NiCu5 (C2/m) by GGA-PBE => cell volume per atom 12 A^3/atom
MgCdSn2O6 (R3) by HSEsol => calculated max. energy gap near EF 3.359 eV, calculated E_LUMO − E_HOMO 3.359 eV
NbWSSe₃ (Pmm2), Sb at the Nb position (next to 4 S and 2 Se), 1 of 4 replaced by r2SCAN+rVV10 => lattice parameter a 3.399 Å, unit cell dimension b 12.74 Å, lattice parameter c 5.942 Å, ⟨d⟩ from the doped site to its 6 NNs 2.647 Å, ΔV_atom/V_atom 3.210 %
rock salt BaTe (Fm3̄m) by HSE => calculated energy gap 2.2 eV
TiAlN2 (P3m1), (11-20) surface, 4.7 Å film by PET-OMat-S (machine-learned potential) => surface energy 1.6 J/m^2
K3NaTeSeO8 (P3m1) by MACE-MPA-0 (machine-learned potential) (remark: doubtful: the cell and its end members may not have kept one structure) => enthalpy of mixing ΔH_mix from the P3̄m1 end members K₃NaSe₂O₈ and K₃NaTe₂O₈ 6.996 meV per atom
iridarsenite (IrAs₂) by HSEsol => calculated direct gap Eg,dir 1.600 eV
Sr2WCrO6 (P4/mmm) by GGA-PBE => net magnetic moment μ 0.2 μB per atom
Pt2GeSi (Pmc21), (010) surface, 12.2 Å film by PET-MAD-S 1.6 (machine-learned potential) => surface energy 1.8 J/m^2
SnSi2Ge3 (P3m1), Al substituting for Si (site 2 of 2), 1 in 8 by DFT-LDA => mean density of states in a window of roughly ±0.4 eV centred on EF 0.116 states/eV per atom
In₂O₃(1 0 0) (C2/m), 12.9 Å slab by PBE0+D3(BJ) => calculated direct gap Eg,dir 3.053 eV [measured: bulk In2O3 (cubic, Ia-3): band gap 2.8 eV]
Ba₂ZrTiO₆ (P4mm), N at the O position (next to 1 Ti and 1 Zr), doped with 16.7% nitrogen by GGA-PBE (remark: doubtful) => largest local spin magnetic moment μ_spin 0.501 Bohr magnetons
4H-SiC (P63mc), Sb substituting for Si (site 2 of 2), under +1.2% of biaxial strain in the (0001) plane, 1 in 16 by MACE-MPA-0 (machine-learned potential) => substitution energy E_sub 3.6 eV
InAl2N2As (P3m1) by r2SCAN+D3(BJ) => mean density of states in a window of roughly ±0.2 eV centred on EF 0.098 states/eV per atom
MgZn2O3 (P3m1), (11-20) surface, 4.8 Å film by DFT-LDA => electron affinity χ 4.0 eV
TaVO₅(0 1 0) (P2₁/m), 7.4 Å slab by rSCAN (remark: doubtful: it includes the strain energy of another functional's geometry) => surface energy 0.6 J/m^2